DFT results

HSE predicts that interstitial H near the interface of Al2O3 on Ge(001) (5.8 Å into the amorphous Al2O3 from interface 2, the lower (001) face of Ge against Al2O3, bonded to 1 O at charge +1, bonded to 2 Al at charge -1) (remark: one site in one model; shallow levels aren't counted; includes a wider rearrangement of the stack) has a thermodynamically stable charge state across the entire band gap of Ge of 1 e.